Computed values

We ran DFT-PBE on ZrNbCN (R3m) and found that its computed energy gap is 0.00 eV.
We ran DFT-r2SCAN on the (0 0 1) surface plane of NiPdSi2 (P21/m) (17.8 Å thick film) (remark: doubtful: it includes the strain energy of another functional's geometry) and found that its E_surf is 1.78 J/m².